Calculated properties

At the GGA-PBEsol level, CdPbF₆ [R3̄, rhombohedral] (+1.5% isotropic strain within the (0001) plane) shows an energy relative to the unstrained cell of 0.221 meV/atom and a mean in-plane stress, positive in tension of 0.144 GPa.